First-principles data

At the r2SCAN molecular dynamics level, one impact of a neutral 25 eV Xe atom on bare TiN(100) (incident along the normal, on a line that passes 1.08 Å from N at the top and 1.12 Å from Ti 0.2 Å below the top, slab at 0 K) (remark: one trajectory, not a mean) shows a kinetic energy of the atoms that stay (at the run's end, after 324 fs) of 4.96 eV, a gain in potential energy (at the run's end, after 324 fs) of 4.55 eV and an energy carried off by the damping that stands for the surrounding solid (at the run's end, after 324 fs) of 5.38 eV. At the r2SCAN on HSE06 geometries level, a Lu substitutional on Hf paired with a Sn substitutional on Hf in monoclinic HfO$_2$ (charge +1, spin 1, about C1 symmetry, nucleus: O with 2 Hf at 2.12 to 2.21 Å and 1 Lu at 2.23 Å, with the most spin) shows a quadrupole coupling eQVzz/h of ¹⁷O of -11.1 MHz and a net spin on the atom (in its Voronoi cell) of 0.638 electrons.